- HgCdC$_2$N$_4$ in R$\bar{3}$m, superlattice, 1/1 stacking: DFT-PBEsol average high-frequency dielectric constant 5.491, mean long-wavelength refractive index 2.343
- LiLuPdGe in F-43m: DFT-PBEsol (remark: doubtful) average high-frequency dielectric constant 22.34, mean long-wavelength refractive index 4.727
- KCl (muriate of potash): DFT (r2SCAN) average high-frequency dielectric constant 2.248, mean long-wavelength refractive index 1.499, optical birefringence (extraordinary minus ordinary) 0.000 [measured: electronic permittivity 2.1 (NaCl type, infrared reflectivity oscillator fit), refractive index 1.49 (at 1064 nm)]